Task: estimate the r2SCAN result for an O atom (bonded to 1 In, 1 Ga and 1 Zn at 1.88 to 2.13 Å) in amorphous InGaZnO4 (a-InGaZnO4) (defect-free, quenched sample 7) (remark: such values missed their lab check; a learned potential made the glass).
Answer: ¹⁷O quadrupolar coupling constant C_Q 4.26 MHz and EFG asymmetry parameter η 0.49